First-principles data

## Sn4Si4CGe7 [Pm], neutral Ge vacancy (site 2 of 7), 32-atom cell, from the pure elements
PBEsol results
formation energy: 2.03 eV

## intermetallic Fe8Ni2InGa3 [Pm, monoclinic]
PBEsol+DMFT results
largest lasting moment of a d shell in the paramagnet: 2.061 μB
largest instantaneous moment of a d shell: 2.460 μB